Q: What does DFT-HSE06 give for a Mn substitutional on In (Mn(In)) in InP (charge -1, spin 5/2, about Td symmetry, nucleus: P with 4 In at 2.56 Å, 10.55 Å from the atom with the most spin, mean of 12 alike) (remark: the isotropic part lacks core polarization)?
A: The ³¹P principal hyperfine coupling constant (smallest in magnitude) is 0.52 MHz, the ³¹P principal hyperfine coupling constant (intermediate in magnitude) is 0.57 MHz and the largest-magnitude principal value of the ³¹P hyperfine tensor is 0.73 MHz.

Q: What does DFT-HSE06 give for P on Si's site next to P on Si's site in HfSiO4 (I41/amd) (charge -1, spin 1/2, about C1 symmetry, nucleus: P with 3 O at 1.55 to 1.58 Å and 1 P at 2.23 Å, part of the defect, 2.23 Å from the atom with the most spin) (remark: this charge is never the stable one; the isotropic part lacks core polarization)?
A: The ³¹P principal hyperfine coupling constant (smallest in magnitude) is 560 MHz, the ³¹P principal hyperfine coupling constant (intermediate in magnitude) is 566 MHz and the largest-magnitude principal value of the ³¹P hyperfine tensor is 645 MHz.